DFT results

* lone Mo ad-atom directly on InP(110), with no layer in between: r²SCAN+rVV10 (remark: this method missed its lab check on barriers; the adatom is metastable, as it's lower once it enters or rearranges the surface; it may sink or react before it hops; it lies within the top layers, so is no ordinary adatom; functionals disagree on its spin) hopping diffusion barrier E_hop along the lowest-barrier direction 0.472 eV, activation energy for adatom hopping in the second easiest direction 1.322 eV
* single W adatom on 1L-WSe2: rev-vdW-DF2 (remark: the same calculation in r2SCAN+rVV10 missed its lab check on barriers; the adatom is metastable, as it's lower once it enters or rearranges the surface) hopping diffusion barrier E_hop along the lowest-barrier direction 0.310 eV
* Ir_1 on Cu(111): r²SCAN+rVV10 (remark: this method missed its lab check on barriers) hopping diffusion barrier E_hop along the lowest-barrier direction 0.036 eV
* single adatom of Ru on Co(0001) with one quarter of its top-layer sites taken by Ag: RPBE (remark: not checked against measurements; the added element's arrangement is assumed) hopping diffusion barrier E_hop along the lowest-barrier direction 1.177 eV, Ea for exchange with a surface atom 1.214 eV
* a single B adatom on Mo(110): r²SCAN+rVV10 (remark: this method missed its lab check on barriers) hopping diffusion barrier E_hop along the lowest-barrier direction 1.029 eV
* a single Ru adatom on two layers of pseudomorphic Mo on Ta(110): r²SCAN+rVV10 (remark: not checked against measurements; the added element's arrangement is assumed) hopping diffusion barrier E_hop along the lowest-barrier direction 0.626 eV
* a single Co adatom on bare RuAl(110): rev-vdW-DF2 (remark: the same calculation in r2SCAN+rVV10 missed its lab check on barriers) hopping diffusion barrier E_hop along the lowest-barrier direction 0.687 eV
* a single Al adatom on TiN(111), with a full layer of O in the places of the next N: r²SCAN+rVV10 (remark: this method missed its lab check on barriers; an idealized termination) hopping diffusion barrier E_hop along the lowest-barrier direction 0.679 eV
* a single Al adatom on Al(110): DFT (PBEsol) (remark: the same calculation in r2SCAN+rVV10 missed its lab check on barriers) hopping diffusion barrier E_hop along the lowest-barrier direction 0.557 eV, activation energy for adatom hopping in the second easiest direction 0.943 eV, Ea for exchange with a surface atom 0.544 eV
* single Ru adatom on a pseudomorphic two-layer Rh film on Ru(0001): DFT (PBEsol) (remark: not checked against measurements; functionals disagree on its spin; the added element's arrangement is assumed) hopping diffusion barrier E_hop along the lowest-barrier direction 0.449 eV
* single adatom of Ru on W(110) with one quarter of its top-layer sites taken by Al: RPBE (remark: not checked against measurements; the added element's arrangement is assumed) hopping diffusion barrier E_hop along the lowest-barrier direction 1.130 eV
* single Pt adatom on Pt(111) with 1.5% in-plane biaxial compression: r²SCAN+rVV10 (remark: not checked against measurements; the program warned about an electronic state) hopping diffusion barrier E_hop along the lowest-barrier direction 0.342 eV